| crystal | space group | case | theory | result |
|---|---|---|---|---|
| Mg₅PdIn | P4/mmm | Cd replacing In (CdIn), site fraction 1/4 | PBEsol | electronic DOS in a window of about ±0.4 eV centered on the Fermi energy 0.369 states/eV per atom |
| CaMgPt2Al2 | P-3m1 | - | r²SCAN | unit-cell edge length a 4.366 angstrom; c-axis lattice parameter 6.912 angstrom; D_calc 7.400 g/cc; mean nearest-neighbor separation 2.700 angstrom; shortest interatomic contact 2.522 angstrom |